NiRh3 in Pmmm; r²SCAN; average nickel spin moment with its induced spin polarisation included: 0.81 Bohr magnetons
Cs2NaMnF6 in C2/m, #12; HSE; computed energy band gap: 3.48 eV
CeRh2As2 in P4/nmm; r²SCAN; D(E_F): 0.61 per eV per atom
C14H11N3O2 in P-1, #2; r²SCAN+rVV10; bulk modulus: 10 GPa
aluminum monosulfide in R-3m, #166; r²SCAN+rVV10 shifted to the HSE06 gap; zero-frequency electronic refractive index: 2.33; clamped-ion dielectric permittivity ε(∞): 5.41; 589 nm refractive index: 2.45; long-wavelength Δn: 0.097; birefringence at a wavelength of 589 nm: 0.119; threshold energy for direct absorption of 1 per micrometer: 3.27 eV
Cs2TlIn3F12 in R-3m; HSE; computed energy band gap: 5.24 eV
La3AgGa in Cmcm; r²SCAN; average volume per atom: 29.7 A^3/atom
LaAu3Al3 in Pmmn, #59; r²SCAN; mean Bader atomic volume of lanthanum: 21.6 Å3; mean Bader atomic volume of gold: 29.6 Å3; mean Bader atomic volume of aluminum: 8.6 Å3